formula	symmetry	case	method	remark	surface energy γ [J/m^2]
cobalt sesquioxide	Pbcn, No. 60	(2 1 1) slab, NM calculation	r2SCAN+U	-	2.51
ThRu2Be2	Fddd, No. 70	(1 3 3) slab	r2SCAN meta-GGA	-	1.71
Hf2Ru5Ga2	P3m1, No. 156	(01-13) slab	r2SCAN meta-GGA	-	2.17
Y3Zr2Sn2Ge	Cmcm, No. 63	(1 0 0) slab	r2SCAN meta-GGA	-	1.35
Ba4BiAuGa6Se10S6	Pm, No. 6	(0 2 1) slab	r2SCAN meta-GGA	perhaps lowered by a distortion	0.35
Ti8Ge15WO48	P1, No. 1	(1 1 0) slab	r2SCAN meta-GGA	-	0.68
Co2PtGe4As2	P21/c, No. 14	(1 0 0) slab	r2SCAN meta-GGA	-	1.07
TiGeAs	P4/nmm, No. 129	(0 0 1) slab	r2SCAN meta-GGA	-	0.87
Bi3Mg2Br4	P3, No. 143	(0001) slab	r2SCAN+rVV10	-	0.09
VCrB8	Pmmm, No. 47	(1 0 1) slab, NM calculation	r2SCAN meta-GGA	-	2.38
LiTa3Os4	P4/mmm, No. 123	(1 0 1) slab	r2SCAN meta-GGA	-	3.35
TiIr4Zn3	Im-3m	(211) surface	r2SCAN meta-GGA	-	2.45
K4BaO(CN2)2	C2/m, No. 12	(2 0 -1) slab	r2SCAN meta-GGA	-	0.27
LuFe2P2	I4/mmm, No. 139	(1 0 3) slab, NM calculation	r2SCAN meta-GGA	-	1.79
TaFeIr2Al2	P-3m1, No. 164	(01-11) slab	r2SCAN meta-GGA	-	2.18
Hf2RhPdSnAs	R3m	(01-18) surface	r2SCAN meta-GGA	may be polar	1.80
Ti4NbOs	C2/m, No. 12	(2 0 1) slab	r2SCAN meta-GGA	-	2.32
AuMoN2	P63/mmc, No. 194	(10-10) slab	GGA-PBEsol	-	2.12
defect chalcopyrite CdAl2S4	I-4	(211) surface	r2SCAN+rVV10	-	0.81
Ga2Al5IrO12	P-1	(100) surface	r2SCAN meta-GGA	-	0.86
Zr2Ge2SbTe	P4/nmm, No. 129	(1 1 2) slab	r2SCAN meta-GGA	-	1.03
high-pressure orthorhombic tungsten(IV) oxide	-	(0 1 1) slab	r2SCAN meta-GGA	-	1.75
Mg3Pt5B	P-62m, No. 189	(10-10) slab	r2SCAN meta-GGA	-	1.56
Ni2Ga2Al	P-3m1	(10-10) surface, no spin	r2SCAN meta-GGA	-	1.73